Formula; Space group; Case; Method; dNN(Cr–Sb) at q = -2 [Å]; Δr(Cr) from the lattice site, q = -2 [Å]
Al1 Ga1 Sb2; P-4m2; Cr atom occupying an Al lattice site (Cr_Al), alloy with an ordered atomic arrangement; DFT-HSE06; 2.67; 0.01